Computed values

formula  space group  case  theory  remark  result
Ag1 I4 Rb2 Tl1  #10  -  DFT-PBEsol  without LO-TO splitting  highest zone-center phonon 103 cm-1
V3Ru  Pm-3n  -  DFT-r2SCAN  -  density of states within about 0.2 eV of the Fermi level 0.774 states/eV per atom; shear modulus (Hill average) 90.72 GPa; Young's modulus (Hill average) 241.7 GPa; elastic constant C11 422.7 GPa; elastic constant C12 148.7 GPa; elastic constant C44 68.45 GPa
Co1 Cu1 Ga1 Zn1  #216  -  DFT-HSE06  -  formation energy -0.19 eV/atom
In5GaS8  I-4  at 4 GPa  DFT-r2SCAN  -  change in volume -8.705 %
Ag1 Al2 La1 Pt2  #66  -  DFT-r2SCAN  doubtful  density of states within about 0.4 eV of the Fermi level 0.507 states/eV per atom
Mg1 Pd1 Te1  #216  -  DFT-PBEsol  -  calculated band gap 0.00 eV
S1 Se4 Zn5  #139  -  DFT-PBEsol  -  formation energy -0.43 eV/atom
CsRbO2  Imm2  -  WC  doubtful: it includes the strain energy of another functional's geometry  formation energy -1.06 eV/atom
SrAl2S4  I422  on the lattice of BaAl2S4  HISS  -  lowest optical phonon at the zone centre (negative if imaginary) 47.20 cm⁻¹
Co1 Ru5 W2  #139  -  DFT-HSE06  -  bulk modulus 344 GPa
Al2TeS  R3m  -  PET-OMat-S (machine-learned potential)  doubtful: it relaxed to a cell whose proportions differ from the given one's by over 8%  formation energy -0.28 eV/atom
Hf1 K2 Se1 Sn1 Te3  #6  -  DFT-r2SCAN  -  volume 33.0 Å³/atom